[optB88-vdW on rev-vdW-DF2 geometries] clean Ru(0001), ordered monolayer of the sulfonic acid C12H26O3S (R-SO3H → RSO3* + ½ H2, R = dodecyl), packing density 4.54 molecules/nm², 2 per supercell (remark: not checked against measurements; noisy by about 0.05 eV): substrate work function before coating = 5.32 eV
[optB88-vdW//rev-vdW-DF2] MoCp adsorbed on Mo(321) (remark: the same calculation in rev-vdW-DF2 missed its lab check): ΔE_f (vs. Mo(s), CH4(g), H2(g)) = 4.00 eV
[rev-vdW-DF2] breakup of surface-bound SiHCl3 into surface-bound SiCl3 and H fragments on (021)-oriented, Si-terminated C49 TiSi2 (crystal axes chosen so that a < c < b) (remark: this method missed its lab check): E_TS − E_IS, with the adsorbed reactant as initial state = 0.18 eV, apparent activation energy relative to the gas-phase reactant = -0.16 eV
[PBEsol (partly with r2SCAN force constants) + T-matrix and Boltzmann transport] c-Si, substitutional F (F_Si), neutral, 1 unpaired electron, F relaxed off the site, like an interstitial beside a vacancy, 1e20 defects/cm³, 300 K, relaxation-time approximation (remark: the same calculation in r2SCAN missed its lab check; leaves out scattering by the defect's spin or reorientation; rough, as its spin state depends on the k-points; rough, as an atom is too loosely held to be harmonic): frequency below which phonons carry 50% of the heat = 1.0 THz, phonon MFP Λ at κ_cum/κ_L = 50% = 740 nm
[transition-state theory on optB88-vdW//r2SCAN+rVV10 (no better than guessing on published processes)] bare Si(100), with buckled dimers (p(2×2)) versus amorphous Si3N4 with 4.3 NH2 and 4.3 NH per nm², initial uptake of Ge2H6 with no inhibitor, P_prec = 10 Pa (remark: r2SCAN+rVV10 missed its lab check on sticking probabilities; first steps on ideal surfaces, not a film's selectivity; one patch of a glass that a learned potential made; the limits are for a further step that takes 1 s or no time; the slab has a lower form; this approach missed its lab check on selectivity): log10 relative uptake rate (bare Si vs. Si3N4, 400 °C, lower limit) = 4.9, log10 relative uptake rate (bare Si vs. Si3N4, 500 °C, lower limit) = 4.1, log10 relative uptake rate (bare Si vs. Si3N4, 600 °C, lower limit) = 2.4, upper-bound log10 relative uptake rate on clean, unpassivated Si with respect to Si3N4 at 400 °C = 10.3, upper-bound log10 relative uptake rate on clean, unpassivated Si with respect to Si3N4 at 500 °C = 9.0, upper-bound log10 relative uptake rate on clean, unpassivated Si with respect to Si3N4 at 600 °C = 8.6
[r2SCAN+rVV10] amorphous Ta2O5, reaction Ta-O + H2O → Ta-OH + H-O of one molecule with one Ta-O bond, at one 1.85 Å bond picked for a low transition state, with the attacked Ta bonded to 5 O, and the leaving O to 2 Ta at an angle of 134° to the bond (remark: a learned potential made the glass; other bonds change too; the attacked bond doesn't fully break; a higher saddle may lie on the way): zero-point vibrational energy (ZPVE) correction to the saddle-point energy relative to the free molecule and the gas-free glass = -0.01 eV
[DFT-PBEsol] layered hexagonal Al0.75Sc0.25N (layers constrained to be planar) doped with 6.25% Zn on the cation sublattice and charge-compensated by 2.08% vacancies on the N sublattice, σ = 0, single SQS configuration, Al33Sc12Zn3N47 (remark: not checked against measurements): a-axis length = 3.424 Å, c-axis lattice parameter = 4.235 Å
[r2SCAN+rVV10] Eu-doped m-Hf0.5Zr0.5O2 (P21/c), 6.25 cat% Eu, with 1.56% compensating O vacancies, σ = 0, single SQS configuration, Hf15Zr15Eu2O63: monoclinic cell angle = 99.0 deg, cell volume per cation = 35.14 Å3
[DFT-r2SCAN] amorphous InGaZnO4 (a-InGaZnO4), O atom (bonded to 2 In and 1 Ga; 3.51 Å from the defect) at an O vacancy (charge +2; the missing O was bonded to 3 In and 1 Zn; nearest metals In at 2.2 Å, Zn at 2.3 Å, In at 2.4 Å, In at 2.6 Å and Ga at 3.1 Å) (remark: not checked against measurements; a learned potential made the glass; without the cell's charged background, about 0.2 eV higher per unit of positive charge; with the core hole its sign may differ): ΔE_B(O 1s, initial state) with respect to the pristine-film O average = 0.62 eV, change in the atom's initial-state O 1s binding energy on introducing the defect = 0.04 eV
[r2SCAN with semicore states] amorphous Ga-Zn-O with Ga:Zn = 5:1, Ga atom (bonded to 4 O at 1.82 to 1.93 Å), melt-quench model no. 1, without defects (remark: such values missed their lab check; a learned potential made the glass): NQCC C_Q for Ga-71 = 28.7 MHz
[r2SCAN+rVV10] amorphous SiO2 surface with an OH density of 4.1 nm⁻², reaction O-H* + RuCp2 → O-Ru(C5H5)* + CpH (RuCp2 = bis(cyclopentadienyl)ruthenium) at a full inhibitor layer of bis(dimethylamino)dimethylsilane (bound by SiMe2(NMe2)2 + H* → SiC4H12N* + C2H7N; 2.1 per nm²), cell footprint 1.45 nm² (remark: an unconfirmed saddle; one patch of a glass that a learned potential made; the slab has a lower form): partial charge of the reacting O atom at the transition state from Bader analysis = -1.54 e, partial charge of the reacting H atom at the transition state from Bader analysis = 0.29 e, partial charge of the reacting Ru atom at the transition state from Bader analysis = 0.79 e, partial charge of the reacting C atom at the transition state from Bader analysis = -0.13 e
[r2SCAN ΔSCF on r2SCAN+rVV10 geometries] clean Rh(111), C atom (in C8H10O2Ru; bonded to 2 H, C and Ru; one of 2 alike) of the adsorbed product of the step Ru(dmbd)(CO)3 → Ru(dmbd)(CO)2* + CO* (dmbd = 2,3-dimethylbutadiene), surface coverage 1.01 nm⁻² (remark: not checked against measurements; the product may have lower forms): initial-state part of the C 1s shift (relative to C bonded to 2 H, C and Ru in gaseous Ru(dmbd)(CO)3, after adding the adsorbate-free surface's work function) = 0.69 eV
[r2SCAN ΔSCF on HSE06 geometries] SiO2 on the Si3N4 substrate, N atom (bonded to 1 H at 1.03 Å and 3 Si at 1.81 to 2.06 Å; 4.8 Å from the defect's centre; 3.2 Å into the amorphous Si3N4 from the interface) at an N vacancy (charge +1; 5.8 Å into the amorphous Si3N4 from the interface) in a stack (remark: atoms' shifts narrowly missed their lab check; one small model of the interface; atoms move off their sites): N 1s XPS peak shift toward higher binding energy from the average position inside the amorphous Si3N4 before the defect is introduced = 2.50 eV
[rev-vdW-DF2] step TaF5* + H* → TaF4* + HF* on Al3Ta(110) with Al termination (remark: this method missed its lab check; the saddle has no imaginary mode on a rigid slab): energy barrier measured from the isolated adsorbed reactants = 1.60 eV
[LAK on r2SCAN geometries] a-InGaZnO (In:Ga:Zn = 3:2:1), O atom (bonded to 3 In and 1 Ga; 3.29 Å from the defect) at interstitial H (charge -1; as H on metal; nearest metals In at 1.9 Å, In at 1.9 Å, Zn at 2.7 Å, In at 3.2 Å and In at 3.3 Å) (remark: such values missed their lab check; a learned potential made the glass; usually not the lowest form at this charge): ¹⁷O quadrupole coupling constant (C_Q) = -2.50 MHz
[rev-vdW-DF2//r2SCAN+rVV10] CH4 on Si0.5Ge0.5(100) whose Si–Ge dimers carry OH on Si and H on Ge, alternating sides along the row, molecularly adsorbed at 0.82 per nm² (remark: not checked against measurements; one random arrangement of the alloy): E_ads (negative for stable adsorption) = -0.14 eV
[DFT (LDA)] polar orthorhombic (Pca21) HfO2 with Y on 12.5% of the cation sites and compensating vacancies on 3.12% of the O sites, (111) film at +2% biaxial strain, one quasi-random Hf28Y4O62 cell, single domain, axis 1 the long one and 3 along the polarization as counted from fluorite (remark: not checked against measurements; the polar phase is strongly distorted): stiffness coefficient C11 = 321 GPa, stiffness coefficient C22 = 384 GPa, stiffness coefficient C33 = 387 GPa, stiffness coefficient C23 = 130 GPa, stiffness coefficient C13 = 105 GPa, stiffness coefficient C12 = 132 GPa
[ωB97M-V//ωB97X-D3(BJ)] gaseous InMe2(NiPr2), name: (diisopropylamido)dimethylindium (remark: not checked against measurements): vertical ionization energy = 7.24 eV, adiabatic ionization energy (AIE) = 6.62 eV, electron affinity (adiabatic) = 0.29 eV, anion vertical electron detachment energy (VEDE) = 1.07 eV
[r2SCAN + spin-orbit coupling + Boltzmann transport with a constant mean free path] tetragonal Ag2 Ba1 Ge2 (space group No. 139), structure optimized with r2SCAN (remark: not checked against measurements): Δρ_⊥/ρ_0 (orbital, averaged over three axes, Bλ = 100 T·nm) = 0.67 %, Δρ_⊥/ρ_0 (orbital, averaged over three axes, Bλ = 1000 T·nm) = 25 %, orbital contribution to the longitudinal magnetoresistance at Bλ = 100 T nm, averaged over x, y and z = 0.27 %, orbital contribution to the longitudinal magnetoresistance at Bλ = 1000 T nm, averaged over x, y and z = 10 %
[r2SCAN+rVV10//rev-vdW-DF2] Zn(C2H5)Cl(ads) → Zn(C2H5)(ads) + Cl(ads) on the Ni(111) surface (remark: the same calculation in rev-vdW-DF2 missed its lab check; no saddle, as the path falls straight to the products; a reactant or product has no intact minimum): energy of the highest point on the proposed path relative to the gas-phase reactant = -2.08 eV
[DFT-PBEsol] θ-Al2O3, diffusion of the N_O-v_O complex, path: the lowest for long-range travel along one line, charge +1 (remark: a rival form or path lies close; not checked against measurements): pressure derivative of the migration barrier, dE_m/dP = -3.9 Å3, ∂E_m/∂ε_biax in the (001) plane, tensile strain positive = 180 meV/%, slope of the hopping barrier versus tensile strain for uniaxial loading along [100] = 257 meV/%
[transition-state theory on r2SCAN+rVV10] amorphous WO3 with 4.1 OH/nm² (model of the native oxide on W), reaction O-H* + MoCl5 → O-MoCl4* + HCl at a full inhibitor layer of (dimethylamino)trimethylsilane (bound by SiMe3(NMe2) + H* → SiC3H9* + C2H7N; 2.7 per nm²), cell footprint 1.46 nm², gas pressure set to 10 Pa (remark: not checked against measurements; a product has no bond to the surface, and might desorb; a surface atom is drawn up, over an unknown barrier; from a constrained structure, not a true saddle; its electronic state is in doubt; may be too low, as electrons probably enter the slab's coarsely sampled conduction band; one patch of a glass that a learned potential made; the true top may be higher; with estimated vibrations): log10 of net reaction events per site per second at 250 °C, disregarding competing reactions = -20.2, log10 of net reaction events per site per second at 400 °C, disregarding competing reactions = -15.8, log10 of net reaction events per site per second at 550 °C, disregarding competing reactions = -12.9
[transition-state theory on rev-vdW-DF2//r2SCAN+rVV10] NiSi(010) (bare, space group Pnma, shortest axis b), reaction RuO4 → RuO3* + O*, cell footprint 1.13 nm², gas pressure set to 10 Pa (remark: this method missed its lab check on sticking probabilities; a higher saddle may lie on the way; a structure isn't fully relaxed; its electronic state is in doubt; other bonds change too; the adsorbed molecule has a nearly broken bond; the slab has a lower form): log10 of net reaction events per site per second at 150 °C, disregarding competing reactions = 4.3, log10 of net reaction events per site per second at 250 °C, disregarding competing reactions = 4.3, log10 of net reaction events per site per second at 350 °C, disregarding competing reactions = 4.2, log10 of net reaction events per site per second at 450 °C, disregarding competing reactions = 4.2
[r2SCAN+rVV10] Ga-doped wurtzite Al0.67Sc0.33N with Ga on 8.33% of cation sites, (0001)-oriented film at +1% epitaxial strain, biaxial, one Al28Sc16Ga4N48 special quasirandom structure, uniform switching through the hexagonal layered (h-BN-type) phase (remark: not checked against measurements): polarization reversal barrier = 183.5 meV per formula unit, energy difference between the reversed and initial states at fixed dopant positions = 2.4 meV per formula unit
[transition-state theory on optB88-vdW//r2SCAN+rVV10 (no better than guessing on published processes)] clean Cu(111) surface versus an a-SiO2 surface with 4.1 OH groups per nm², initial uptake of trichloro(cyclopentadienyl)hafnium with no inhibitor, P_prec = 10 Pa (remark: r2SCAN+rVV10 missed its lab check on sticking probabilities; first steps on ideal surfaces, not a film's selectivity; one patch of a glass that a learned potential made; the limits are for a further step that takes 1 s or no time; the slab has a lower form; this approach missed its lab check on selectivity; uptake on SiO2 may be too low): lower limit of log10 of the uptake-rate ratio Cu(111)/SiO2 at 150 °C = -8.7, lower limit of log10 of the uptake-rate ratio Cu(111)/SiO2 at 250 °C = -9.6, lower limit of log10 of the uptake-rate ratio Cu(111)/SiO2 at 350 °C = -9.9, upper bound on log10 of the uptake-rate ratio, Cu(111) to SiO2, at 150 °C = 0.1, upper bound on log10 of the uptake-rate ratio, Cu(111) to SiO2, at 250 °C = 0.7, upper bound on log10 of the uptake-rate ratio, Cu(111) to SiO2, at 350 °C = 1.0
[LAK on r2SCAN geometries] amorphous Ga-Zn oxide (Ga:Zn = 2:1), Ga atom (bonded to 4 O at 1.82 to 1.85 Å), defect-free, quenched sample 2 (remark: such values missed their lab check; a learned potential made the glass): NQCC C_Q for Ga-71 = 17.4 MHz
[transition-state theory on r2SCAN+rVV10] hydroxylated monoclinic ZrO2(-111), with 4.5 bridging OH per nm², reaction HfCp(OMe)3 → Hf(C5H5)(OMe)2* + OMe* (with one of the surface's OH pulled off it and onto the Hf; HfCp(OMe)3 = (cyclopentadienyl)trimethoxohafnium), 1.33 nm² cell, gas at 10 Pa (remark: this method missed its lab check on sticking probabilities; includes a rearrangement of the surface; the product can fall back, so it assumes a further step that takes 1 s; the product is barely a minimum; with estimated vibrations): log10 of net reaction events per site per second at 150 °C, disregarding competing reactions = -11.1, log10 of net reaction events per site per second at 250 °C, disregarding competing reactions = -8.8, log10 of net reaction events per site per second at 350 °C, disregarding competing reactions = -7.2, log10 of net reaction events per site per second at 450 °C, disregarding competing reactions = -6.0
[PBEsol at r2SCAN's lattice] β-Ga2O3, N-Ga pair (N_O–Ga_i), charge +2, at a 3-fold site of O and a 4-fold site of Ga, C1 but nearly Cs symmetry, local vibrational mode: the only one, mainly a stretch of Ga-N (remark: its lab check passed, but had no case like this): vibrational frequency in the harmonic approximation = 827 cm-1
[r2SCAN+rVV10] layered hexagonal GaN doped with 41.7 cat% Sc, held flat, film constrained in plane to the (0001) net of the wurtzite phase, equibiaxial strain -1%, alloy modeled by one Ga28Sc20N48 SQS (remark: not checked against measurements): energy relative to the wz film = 319.6 meV per formula unit
[ωB97X-D3(BJ)] gas-phase reaction HfCp2Cl2 + SiH(OSiH3)3 → Hf(Si(OSiH3)3)CpCl2 + CpH, second reactant: a molecular model of a hydride; surface modeled: silica: ΔS_r(T = 298 K, P = 1 bar) = 17.9 J/(mol K), ΔZPE of reaction = -2.7 kJ/mol
[RPBE//rev-vdW-DF2] reaction Ir(cyclo[CCH2CH2CHCHCH2CH2CH])(MeCp)* → Ir(MeCp)* + cyclo[CCH2CH2CHCHCH2CH2CH]* on Ir(111) precovered with 5.0 O per nm², 1.61 nm² of surface per periodic cell (remark: this method puts whole depositions too far uphill): reaction energy at infinite separation of the adsorbed species = -0.80 eV
[r2SCAN+rVV10] SiMe3(NH2) adsorbed on bare Cu(111), coverage 1.14 per nm², intact: surface distortion energy = 0.09 eV, deformation energy of the adsorbate = 0.10 eV, adsorbate-surface interaction energy relative to the deformed fragments = -1.20 eV, adsorption energy contribution from nonlocal vdW correlation = -0.43 eV